DFT results

LiMg2InSe4 [Pmn21], H in an interstitial position; r2SCAN+rVV10 with HSE06 band edges; (+1/-1) transition level above the valence band 2.00 eV; (+1/-1) transition level below the conduction band 1.10 eV
Li4InAsO6 [C2], vacant Li site, on the 2a site, fractional coordinates 0, 0.29, 0; r2SCAN with HSE06 band edges (remark: further charges may be stable); (0/-1) acceptor level above the valence band 1.32 eV; (0/-1) acceptor level below the conduction band 3.58 eV
eulytine-type BGO, Bi-on-Ge antisite defect; r2SCAN with HSE06 band edges; (-1/-3) transition level above the valence band 3.67 eV; (-1/-3) transition level below the conduction band 1.28 eV
Ca2SiB2O7 [P-421m], Si-on-B antisite defect; r2SCAN with HSE06 band edges; (+1/-1) transition level above the valence band 5.50 eV; (+1/-1) transition level below the conduction band 2.22 eV; (-1/-3) transition level above the valence band 6.49 eV; (-1/-3) transition level below the conduction band 1.23 eV
scandium aluminate perovskite, vacant O site, 8d site (0.19, 0.56, 0.69); DFT-HSE06; (+2/+1) double donor level above the valence band 3.41 eV; (+2/+1) double donor level below the conduction band 3.16 eV; (+1/0) donor level above the valence band 3.92 eV; (+1/0) donor level below the conduction band 2.65 eV; (0/-1) acceptor level above the valence band 6.05 eV; (0/-1) acceptor level below the conduction band 0.52 eV
half-Heusler ScNiSb [F-43m], interstitial H; DD-RSH-CAM; (+1/0) donor level above the valence band 0.08 eV; (+1/0) donor level below the conduction band 0.03 eV
InGaZnO4 [P2/m], interstitial F next to interstitial F, an ordered alloy; PBE0; (0/-2) transition level above the valence band 2.34 eV
Ba6SrZr(BO3)6 [R-3], K at the Ba position; DFT-HSE06 (remark: further charges may be stable); (0/-1) acceptor level above the valence band 0.72 eV; (0/-1) acceptor level below the conduction band 5.16 eV